{"compound": "rhombohedral KNbO3", "system": "+0.75% [11-20]/[1-100] shear strain", "experimental value": "unstrained KNbO3 (Amm2): refractive index 2.2 (single crystal, at 633 nm)", "method": "HSE06+BSE", "E_B of the lowest-lying direct exciton [eV]": 0.741, "E_opt (first bright exciton) [eV]": 4.142, "BSE refractive index at 589 nm": 2.327}
{"compound": "orthorhombic CH3SiNO", "space_group": "Pnma", "method": "HSE06+BSE", "E_B of the lowest-lying direct exciton [eV]": 2.952, "E_opt (first bright exciton) [eV]": 6.153, "BSE refractive index at 589 nm": 1.672}
{"compound": "trigonal cesium lithium zirconium fluoride CsLiZrF6", "space_group": "P312", "system": "under biaxial strain of +1.5% in the (0001) plane", "method": "G0W0+BSE", "E_B of the lowest-lying direct exciton [eV]": 3.755, "E_opt (first bright exciton) [eV]": 7.909, "BSE refractive index at 589 nm": 1.452}
{"compound": "tetragonal cesium scandium iodide Cs2ScI5", "space_group": "P4/mmm", "system": "[001] axis strained uniaxially by +1.5%", "method": "HSE06+BSE", "E_B of the lowest-lying direct exciton [eV]": 1.231, "E_opt (first bright exciton) [eV]": 2.188}
{"compound": "orthorhombic strontium yttrium fluoride SrYF5", "space_group": "Immm", "method": "HSE06+BSE", "E_B of the lowest-lying direct exciton [eV]": 1.662, "E_opt (first bright exciton) [eV]": 7.035, "BSE refractive index at 589 nm": 1.459}
{"compound": "trigonal CaZrN2O8", "space_group": "P-3", "method": "HSE06+BSE", "E_B of the lowest-lying direct exciton [eV]": 1.142, "E_opt (first bright exciton) [eV]": 3.869, "BSE refractive index at 589 nm": 1.982}
{"compound": "tetragonal CSe2", "space_group": "P42/mnm", "method": "HSE06+BSE", "E_B of the lowest-lying direct exciton [eV]": 2.171, "E_opt (first bright exciton) [eV]": 2.591}
{"compound": "monoclinic AgHgPS2O2", "space_group": "C2", "method": "G0W0+BSE", "E_B of the lowest-lying direct exciton [eV]": 0.371, "E_opt (first bright exciton) [eV]": 3.109, "BSE refractive index at 589 nm": 2.310}
{"compound": "cubic rubidium magnesium calcium fluoride Rb2MgCaF6", "space_group": "Fm-3m", "method": "HSE06+BSE", "E_B of the lowest-lying direct exciton [eV]": 1.413, "BSE refractive index at 589 nm": 1.524}
{"compound": "trigonal RbLiSiF6", "space_group": "P312", "method": "G0W0+BSE", "E_B of the lowest-lying direct exciton [eV]": 2.042, "BSE refractive index at 589 nm": 1.362}
{"compound": "rhombohedral cesium thallium fluoride Cs3TlF4", "space_group": "R3m", "method": "HSE06+BSE", "E_B of the lowest-lying direct exciton [eV]": 1.614, "E_opt (first bright exciton) [eV]": 4.226, "BSE refractive index at 589 nm": 1.788}
{"compound": "α-CF4", "system": "at p = 8 GPa", "method": "HSE06+BSE", "E_B of the lowest-lying direct exciton [eV]": 3.410, "E_opt (first bright exciton) [eV]": 10.43, "BSE refractive index at 589 nm": 1.429}
{"compound": "monoclinic TeSe3O8", "space_group": "Pm", "system": "[010] axis strained uniaxially by +2%", "method": "HSE06+BSE", "E_B of the lowest-lying direct exciton [eV]": 0.745, "E_opt (first bright exciton) [eV]": 4.131, "E_onset (α = 10 μm⁻¹) [eV]": 4.027, "reflectivity R(λ = 589 nm) [%]": 15.38, "n at 589 nm": 2.290}
{"compound": "C6H16O14", "space_group": "P-1", "system": "at 8 GPa", "method": "HSE06+BSE", "E_B of the lowest-lying direct exciton [eV]": 1.315, "BSE refractive index at 589 nm": 1.696}
{"compound": "COS", "space_group": "R3m", "method": "HSE06+BSE", "E_B of the lowest-lying direct exciton [eV]": 4.365, "E_opt (first bright exciton) [eV]": 4.864}
{"compound": "triclinic C4H6N4O3S2", "space_group": "P-1", "method": "HSE06+BSE", "E_B of the lowest-lying direct exciton [eV]": 1.987, "E_opt (first bright exciton) [eV]": 3.474, "BSE refractive index at 589 nm": 1.868}
{"compound": "rhombohedral LaFCl2", "space_group": "R3m", "system": "at p = 4 GPa", "method": "HSE06+BSE", "remark": "doubtful", "E_B of the lowest-lying direct exciton [eV]": 1.049, "E_opt (first bright exciton) [eV]": 4.801, "BSE refractive index at 589 nm": 1.955}
{"compound": "cubic Li4HF3", "space_group": "Pm-3m", "system": "[111] axis strained uniaxially by +0.75%", "method": "HSE06+BSE", "E_B of the lowest-lying direct exciton [eV]": 1.664, "E_opt (first bright exciton) [eV]": 6.926, "BSE refractive index at 589 nm": 1.597}
{"compound": "rhombohedral S", "space_group": "R-3", "method": "HSE06+BSE", "E_B of the lowest-lying direct exciton [eV]": 1.067, "E_opt (first bright exciton) [eV]": 3.068}
{"compound": "monoclinic C5H4N2O2", "space_group": "P21/m", "system": "[010] axis strained uniaxially by -3%", "method": "HSE06+BSE", "E_B of the lowest-lying direct exciton [eV]": 2.491, "E_opt (first bright exciton) [eV]": 3.526}
{"compound": "tetragonal GeTiO3", "space_group": "P4mm", "method": "HSE06+BSE", "E_B of the lowest-lying direct exciton [eV]": 0.553, "reflectivity R(λ = 589 nm) [%]": 18.15, "n at 589 nm": 2.484}
{"compound": "KCN", "space_group": "R3m", "system": "at 10 GPa", "experimental value": "KCN (Fm-3m) at ambient pressure: refractive index 1.41 (single crystal, at 589 nm, 298 K)", "method": "HSE06+BSE", "E_B of the lowest-lying direct exciton [eV]": 2.222, "E_opt (first bright exciton) [eV]": 5.179, "BSE refractive index at 589 nm": 1.766}
{"compound": "monoclinic C2I4", "space_group": "P21/c", "system": "at p = 2 GPa", "method": "HSE06+BSE", "E_B of the lowest-lying direct exciton [eV]": 0.566, "BSE refractive index at 589 nm": 2.635}
{"compound": "SrN6", "space_group": "P21/m", "system": "+1.5% uniaxial strain along [100]", "method": "HSE06+BSE", "E_B of the lowest-lying direct exciton [eV]": 2.520, "reflectivity R(λ = 589 nm) [%]": 8.418, "n at 589 nm": 1.817}